MoF$_2$* → MoF* + F* on Mo(111) / harmonic transition-state theory on RPBE//rev-vdW-DF2 / log10 of the forward rate constant in s⁻¹ (200 °C) 10.7 / log10 of the forward rate constant in s⁻¹ (300 °C) 11.1 / log10 of the forward rate constant in s⁻¹ (400 °C) 11.4 / log10 of the backward rate constant in s⁻¹ (300 °C, per site at unit coverages) 10.7